* Cu₂ZrTe₂Se (space group No. 12): r2SCAN meta-GGA permittivity at 633 nm (ε1) 12, permittivity at 633 nm (ε2) 7.9
* LaNiPtGa₂ (space group No. 129): r2SCAN meta-GGA permittivity at 633 nm (ε1) -1.7, permittivity at 633 nm (ε2) 17
* Ba4Ag3Zn (space group Pmm2): r2SCAN meta-GGA permittivity at 633 nm (ε1) -6.3, permittivity at 633 nm (ε2) 7.2
* Rh5Ir4 (space group I4/mmm): r2SCAN meta-GGA permittivity at 633 nm (ε1) -33, permittivity at 633 nm (ε2) 39
* Y4TeS2 (space group R-3m): r2SCAN+rVV10 permittivity at 633 nm (ε1) -1.5, permittivity at 633 nm (ε2) 13
* Sr₄LaIn₅ (space group No. 123): r2SCAN meta-GGA permittivity at 633 nm (ε1) -9.4, permittivity at 633 nm (ε2) 16
* La₂Pd₄Ga₃Sn (space group No. 115): r2SCAN meta-GGA permittivity at 633 nm (ε1) -12, permittivity at 633 nm (ε2) 14
* Hf₂RhSi₂ (space group No. 127): r2SCAN meta-GGA permittivity at 633 nm (ε1) 13, permittivity at 633 nm (ε2) 24
* Sc₄Mg (space group No. 87): r2SCAN meta-GGA permittivity at 633 nm (ε1) -4.4, permittivity at 633 nm (ε2) 12
* HfTa₃B₄ (space group No. 25): r2SCAN meta-GGA permittivity at 633 nm (ε1) 1.2, permittivity at 633 nm (ε2) 21
* LaCuSn (space group F-43m): r2SCAN meta-GGA permittivity at 633 nm (ε1) 6.6, permittivity at 633 nm (ε2) 17
* LaCu2Sn2 (space group P4/nmm): r2SCAN meta-GGA permittivity at 633 nm (ε1) -0.34, permittivity at 633 nm (ε2) 19
* Hf₁₀Ge₇ (space group No. 162): r2SCAN meta-GGA permittivity at 633 nm (ε1) 5.2, permittivity at 633 nm (ε2) 17
* Mg₇Pd₂Ag (space group No. 156): r2SCAN meta-GGA permittivity at 633 nm (ε1) -16, permittivity at 633 nm (ε2) 5.5
* SrCa₂LaAu₄ (space group No. 166): r2SCAN meta-GGA permittivity at 633 nm (ε1) -8.2, permittivity at 633 nm (ε2) 6.7
* Hg3Tl4S2 (space group C2/m): r2SCAN+rVV10 permittivity at 633 nm (ε1) 15, permittivity at 633 nm (ε2) 16
* La2IrGe3 (space group Fmmm): r2SCAN meta-GGA permittivity at 633 nm (ε1) 6.3, permittivity at 633 nm (ε2) 17
* Sc₃Mg₂ (space group No. 123): r2SCAN meta-GGA permittivity at 633 nm (ε1) -0.62, permittivity at 633 nm (ε2) 18
* Pd₈Al (space group No. 139): r2SCAN meta-GGA permittivity at 633 nm (ε1) -14, permittivity at 633 nm (ε2) 18
* LaCuI (space group P-3m1): r2SCAN+rVV10 permittivity at 633 nm (ε1) 1.1, permittivity at 633 nm (ε2) 3.5
* Ti2Ni2Ir2GaAl (space group P-4m2): r2SCAN meta-GGA permittivity at 633 nm (ε1) 9.4, permittivity at 633 nm (ε2) 25
* Tm₂Au₂In (space group No. 127): r2SCAN meta-GGA permittivity at 633 nm (ε1) -10, permittivity at 633 nm (ε2) 18
* Y4RuGa12 (space group Im-3m): r2SCAN meta-GGA permittivity at 633 nm (ε1) -5.3, permittivity at 633 nm (ε2) 20
* Au₅Sb₄ (space group No. 87): r2SCAN+rVV10 permittivity at 633 nm (ε1) -15, permittivity at 633 nm (ε2) 22
* Ba₂AuSn₂ (space group No. 12): r2SCAN meta-GGA permittivity at 633 nm (ε1) 5.5, permittivity at 633 nm (ε2) 15
* In3Ga4Ge2 (space group P-62m): r2SCAN meta-GGA permittivity at 633 nm (ε1) -46, permittivity at 633 nm (ε2) 41
* Sr₂Ir₃InSn₄ (space group No. 115): r2SCAN meta-GGA permittivity at 633 nm (ε1) -1.9, permittivity at 633 nm (ε2) 15
* Nd₃Pt₂ (space group No. 148): r2SCAN meta-GGA permittivity at 633 nm (ε1) -6.5, permittivity at 633 nm (ε2) 19
* YMg₃ (space group No. 221): r2SCAN meta-GGA permittivity at 633 nm (ε1) -5.6, permittivity at 633 nm (ε2) 10
* MgTiPd14 (space group P4/mmm): r2SCAN meta-GGA permittivity at 633 nm (ε1) -14, permittivity at 633 nm (ε2) 27
* LaPd₆Pt₆ (space group No. 71): r2SCAN meta-GGA permittivity at 633 nm (ε1) -9.4, permittivity at 633 nm (ε2) 20
* La2Rh3CuSn4 (space group P-4m2): r2SCAN meta-GGA permittivity at 633 nm (ε1) -2.1, permittivity at 633 nm (ε2) 12